Calculated properties

1. hydroxylated (0001) surface of wurtzite ZnO with 5.6 bridging OH groups per nm², inhibitor layer of butanethiol (bound by BuSH + OH* → C4H9S* + H2O), 1.44 nm² cell: rev-vdW-DF2//r2SCAN+rVV10 (remark: r2SCAN+rVV10 missed its lab check on layers' densities and losses) mean reaction energy of the molecules added between 4.2 and 4.9 per nm² -1.08 eV, mean reaction energy of the molecules added between 4.9 and 5.5 per nm² -0.84 eV
2. Co at the Σ11 (113)[1-10] symmetric tilt grain boundary in fcc Cu, substituting for Cu, 3.14 solute atoms per nm²: DFT-LDA (remark: the solute's site lies off the boundary plane) local magnetic moment on the Co solute 1.02 Bohr magnetons
3. one K atom on free-standing monolayer h-BN with a single B vacancy: RPBE on r2SCAN+rVV10 geometries (remark: not checked against measurements) through-plane migration barrier across the sheet from the landing site 5.44 eV
4. amorphous InGaZnO4 with a low mass density of 5.53 g cm⁻³, In atom (bonded to 5 O and 1 H; to 5 O without the defect; 2.04 Å from the defect) at interstitial H (charge -1; as H on metal; nearest metals In at 1.8 Å, In at 2.0 Å, In at 3.3 Å, Zn at 3.4 Å and Ga at 3.4 Å): r2SCAN meta-GGA (remark: such values missed their lab check, which had only other elements; a learned potential made the glass; usually not the lowest form at this charge) ¹¹⁵In quadrupolar coupling constant C_Q 165 MHz, quadrupolar asymmetry 0.68
5. solute C at the asymmetric Σ75 (3 -4 0)/(2 -11 10) interface between two CsCl-type RuAl grains misoriented by 52.2°, lowest arrangement found, 4.5 solute atoms per nm²: r2SCAN meta-GGA (remark: the solute changed the boundary's structure; a lower structure may exist) minimum C-Ru distance 1.93 angstrom, average Voronoi volume of the C solute atoms 9.3 Å3
6. transition state in the aqueous cleavage of the Sn-O bond of Sn(OH)3-OSn(OH)3 (a cluster model of SnO2) by OH⁻, 2 further explicit waters, etchant at 1 mol/L, hydrolysis; at this point: Sn-O breaks: ωB97M-V/SMD//B3LYP-D4 Sn–O(leaving group) Wiberg bond index 0.06, net atomic charge of the tin centre from intrinsic atomic orbitals 1.95 e, leaving-oxygen IAO charge -0.90 e
7. α-cristobalite SiO2 (101) with a trimethylsiloxy grafting density of 2.4 nm⁻² and a surface OH density of 2.4 nm⁻², O atom (in O4Ru; bonded to Ru, and to C of the surface) of reacted RuO4 (turned into CH3O4Ru (with CH3 from the slab, on Si)), coverage 0.61 per nm²: PBEsol ΔSCF on r2SCAN+rVV10 geometries (remark: not checked against measurements; one of several forms of this termination; other products may be lower; less sure, as electrons probably drifted into a level that the hole pulls down) O 1s core-level shift (CLS) from the line of O bound to Ru in gas-phase RuO4 -1.92 eV
8. gas-phase reaction SiH3(OiPr) → SiH2(OiPr) + H: a collision-limit estimate on ωB97M(2)//PBE0-D3(BJ) (remark: not checked against measurements) upper-bound log10 k(p→∞) at 200 °C, with k in s⁻¹ -26.0, upper-bound log10 k(p→∞) at 300 °C, with k in s⁻¹ -18.5, upper-bound log10 k(p→∞) at 400 °C, with k in s⁻¹ -13.2
9. bare molybdenum(110), reaction SiMe3(NHSiMe3) → C6H18NSi2* + H* (by C-H scission; SiMe3(NHSiMe3) = hexamethyldisilazane), 1.12 nm² cell, gas at 10 Pa: transition-state theory on r2SCAN+rVV10 (remark: this method missed its lab check on sticking probabilities; assumes that the H is carried off; with estimated vibrations) lg(r_net / s⁻¹) per site, competing pathways excluded, T = 150 °C 4.3, lg(r_net / s⁻¹) per site, competing pathways excluded, T = 250 °C 4.2, lg(r_net / s⁻¹) per site, competing pathways excluded, T = 350 °C 3.7, lg(r_net / s⁻¹) per site, competing pathways excluded, T = 450 °C 3.1
10. BF3 adsorbate on a bare silicon (100) substrate, p(2×2) buckled-dimer surface, coverage 0.85 per nm², reacted: split into BF2 (on Si) and F (on Si), 1 B-F bond opened: HSE06-D3//r2SCAN+rVV10 (remark: the same calculation in r2SCAN+rVV10 missed its lab check; other products may be lower) E_ads for reactive adsorption from the gas phase (negative if exothermic) -1.55 eV
11. alpha-Al2O3, carbon-on-oxygen substitution, charge -2: r2SCAN meta-GGA Bader charge on a single Al atom at 3.9 Å from the defect centre 2.51 e
12. 4H-SiC, antisite silicon on the carbon sublattice, 4H polytype, charge +1, spin 1/2, on the quasi-cubic site of C, about C1 symmetry, nucleus: Si with 4 C at 1.88 to 1.91 Å, 4.8 Å from the atom with the most spin: r2SCAN on HSE06 geometries (remark: rough, as it's sensitive to the k-mesh; the isotropic part lacks core polarization) ²⁹Si isotropic hyperfine coupling constant 6.51 MHz, silicon-29 dipolar hyperfine coupling constant (A∥ − A_iso)/2 -3.78 MHz
13. TiSi2 in No. 180, (0001) SF, with a shift of 1/6[2-1-10]: r2SCAN meta-GGA (remark: this method missed its lab check) planar fault energy 565 mJ/m²
14. one Rh atom on free-standing monolayer 1H-MoS2 with two S vacancies, one in each face and as close as they can be, at the transition state for passing through: r2SCAN+rVV10 atom-to-midplane distance of the sheet 0.00 angstrom, QTAIM charge of Rh -0.61 e, m_Hirshfeld(Rh) 0.11 Bohr magnetons, total magnetic moment 1 Bohr magnetons, shortest Rh-Mo distance 2.22 angstrom, structural deformation energy of the sheet 3.78 eV
15. the (22-41)[1-100] symmetric tilt grain boundary in hcp Ru: r2SCAN meta-GGA (remark: not checked against measurements) W_sep (work of separation) 5.29 J m⁻²
16. HfO2 in No. 29, hydrogen interstitial: DD-RSH-CAM (remark: a lower state may be missing; this method missed its lab check) highest thermodynamically stable charge state 1 e, lowest charge state that is stable -1 e